r2SCAN run on MnMgSe2 [P-4m2] finished: magnetization M = 0.00 μB/atom
r2SCAN run on Lu5Si3 [P63/mcm] finished: magnetization M = 0.00 μB/atom
r2SCAN run on Co5NbTi4 [P4/mmm] finished: magnetization M = 0.55 μB/atom
r2SCAN run on BiSc3Te2 [P63/mmc] finished: magnetization M = 0.00 μB/atom
r²SCAN+rVV10 run on MgCaBaP2 [Cmc2_1] finished: magnetization M = 0.00 μB/atom
r2SCAN run on In2Te2S [Imm2] finished: magnetization M = 0.00 μB/atom
r2SCAN run on CdHg2 [I4/mmm] finished: magnetization M = 0.00 μB/atom
r²SCAN+U run on V2O3 [Ibca] (remark: the magnetic order is undecided) finished: magnetization M = 0.00 μB/atom
r²SCAN+rVV10 run on orthorhombic PtGe finished: magnetization M = 0.00 μB/atom
r²SCAN+rVV10 run on Ir2Mn [Cm] finished: magnetization M = 0.00 μB/atom
r2SCAN run on Cu2Gd2As3O [P4/nmm] (remark: the magnetic order is undecided) finished: magnetization M = 0.00 μB/atom
r²SCAN+rVV10 run on Y4BSe3 [R-3m] (remark: the magnetic order is undecided) finished: magnetization M = 0.06 μB/atom